{"formula": "defect complex of an oxygen vacancy and an added nitrogen atom near the a-HfO2/a-In2O3 heterointerface", "case": "a-In2O3 side of interface 1, d = 2.4 Å", "xc": "HISS", "remark": "one site in one model; a metastable level in HSE06; the glass itself may hold the carrier; includes a wider rearrangement of the stack; the same calculation in HSE06 missed its lab check", "thermodynamic charge-state transition energy (+4/+3) measured from the valence band top of amorphous In2O3 [eV]": 2.60, "thermodynamic charge-state transition energy (+3/+2) measured from the valence band top of amorphous In2O3 [eV]": 2.07, "thermodynamic charge-state transition energy (+2/+1) measured from the valence band top of amorphous In2O3 [eV]": 2.69, "thermodynamic charge-state transition energy (+1/0) measured from the valence band top of amorphous In2O3 [eV]": 2.77, "thermodynamic charge-state transition energy (0/-1) measured from the valence band top of amorphous In2O3 [eV]": 2.55}